the reactant complex of the gas-phase ligand exchange Mo(CH3)3Cl2 + Al(CH3)3 → Mo(CH3)4Cl + Al(CH3)2Cl, doublet; ωB97X-D3(BJ); ΔS(298 K, 1 bar) relative to separated reactants: -156.7 J/(mol K); q_Hirshfeld (first reactant fragment): 0.26 e; integrated spin density on the atoms of reactant 1: 0.99
pre-reaction complex of the gas-phase protolysis InF3 + HBr → InBrF2 + HF, in the singlet electronic state; ωB97X-D3(BJ); ΔS(298 K, 1 bar) relative to separated reactants: -113.2 J/(mol K); q_Hirshfeld (first reactant fragment): -0.27 e
the product complex of the gas-phase ligand exchange Pt(acac)2 + SiH2I2 → Pt(acac)I + SiH2IOC(CH3)(CHC(CH3)(O)), singlet; acac: acetylacetonate; ωB97X-D3(BJ); ΔS(298 K, 1 bar) relative to separated reactants: -186.6 J/(mol K); length of the additional Pt-I bond between the two reactants: 2.61 Å; Mayer bond order of the additional Pt–I bond between the two reactants: 0.61; length of the additional Pt-Si bond between the two reactants: 2.25 Å; Mayer bond order of the additional Pt–Si bond between the two reactants: 0.90; length of the additional Pt-H bond between the two reactants: 1.65 Å
reactant complex of the gas-phase ligand exchange Al(C2H5)2(CH3) + Al(CH3)3 → Al(C2H5)(CH3)2 + Al(C2H5)(CH3)2, in the singlet electronic state; ωB97X-D3(BJ); ΔS(298 K, 1 bar) relative to separated reactants: -200.4 J/(mol K); d(Al–Al) of the additional bond between the reactants: 2.56 Å; Mayer bond order for the extra Al-Al bond linking the two reactants: 0.23; length of the additional C-Al bond between the two reactants: 2.12 Å; Mayer bond order of the additional C–Al bond between the two reactants: 0.56; q_Hirshfeld (first reactant fragment): 0.00 e
reactant complex (RC) for the abstraction Ga(C2H5)3(g) + NH2(g) → Ga(CH3CH)(C2H5)2(g) + NH3(g), spin multiplicity 2; ωB97X-D3(BJ); ΔS(298 K, 1 bar) relative to separated reactants: -125.9 J/(mol K); length of the additional Ga-N bond between the two reactants: 1.84 Å; Mayer bond order of the additional Ga–N bond between the two reactants: 1.12; q_Hirshfeld (first reactant fragment): 0.22 e; integrated spin density on the atoms of reactant 1: 0.95
the reactant complex of the gas-phase abstraction TiCpCl3 + SiCl3 → TiCpCl2 + SiCl4, doublet; ωB97X-D3(BJ); ΔS(298 K, 1 bar) relative to separated reactants: -178.6 J/(mol K); q_Hirshfeld (first reactant fragment): 0.07 e; integrated spin density on the atoms of reactant 1: 0.09
the product complex of the gas-phase protolysis Ir(CH3O)2F4 + CH3OH → Ir(CH3O)3F3 + HF, quartet; ωB97X-D3(BJ); ΔS(298 K, 1 bar) relative to separated reactants: -149.1 J/(mol K); q_Hirshfeld (first reactant fragment): -0.19 e; integrated spin density on the atoms of reactant 1: 2.50
prereaction complex for the ligand exchange SnCl2(g) + SiH2Cl2(g) → SnHCl(g) + SiHCl3(g), in the singlet electronic state; ωB97X-D3(BJ); ΔS(298 K, 1 bar) relative to separated reactants: -146.8 J/(mol K); length of the additional Sn-Cl bond between the two reactants: 3.03 Å; Mayer bond order of the additional Sn–Cl bond between the two reactants: 0.20; q_Hirshfeld (first reactant fragment): -0.07 e
encounter complex of AlH(CH3)2 and (CH3)2NNH2 in the gas-phase protolysis yielding Al(CH3N(CH3)NH)(CH3)2 and H2, in the singlet electronic state; ωB97X-D3(BJ); ΔS(298 K, 1 bar) relative to separated reactants: -187.9 J/(mol K); q_Hirshfeld (first reactant fragment): -0.31 e
pre-reaction complex of the gas-phase protolysis SnCl4 + CH3CH2OH → Sn(CH3CH2O)Cl3 + HCl, in the singlet electronic state; ωB97X-D3(BJ); ΔS(298 K, 1 bar) relative to separated reactants: -144.8 J/(mol K); q_Hirshfeld (first reactant fragment): -0.19 e
pre-reaction complex of the gas-phase protolysis Nb(CH3)3Cl2 + CH3OH → Nb(CH3O)(CH3)3Cl + HCl, in the singlet electronic state; ωB97X-D3(BJ); ΔS(298 K, 1 bar) relative to separated reactants: -172.8 J/(mol K); q_Hirshfeld (first reactant fragment): -0.17 e
complex between the products CuBr and HCl of the gas-phase CuCl + HBr protolysis, in the singlet electronic state; ωB97X-D3(BJ); ΔS(298 K, 1 bar) relative to separated reactants: -114.5 J/(mol K); q_Hirshfeld (first reactant fragment): 0.27 e